First-principles data

yttrium niobium nitride YNb4N6 (Cmcm, orthorhombic) by r2SCAN => computed bandgap energy 0.00 eV
gold tin antimonide Au8SnSb6 (P-1, triclinic) by r2SCAN => computed bandgap energy 0.00 eV
lithium silver plutonium sulfide LiAgPuS3 (P21/m, monoclinic) by r2SCAN => computed bandgap energy 0.34 eV
gallium titanium selenide GaTi5Se8 (P1, triclinic) by HSE06 => computed bandgap energy 0.43 eV
C8H4F4N2O4 (C2/c) by HSE06 => computed bandgap energy 3.94 eV
Ca-Hf-Bi compound CaHfBi2 (R-3m, rhombohedral) by HSE06 => computed bandgap energy 0.00 eV
CrInSbO6 (P42nm, tetragonal) by HSE06 => computed bandgap energy 2.11 eV
sodium gadolinium titanium oxide NaGdTi2O6 (Pmn21, orthorhombic) by HSE06 => computed bandgap energy 3.99 eV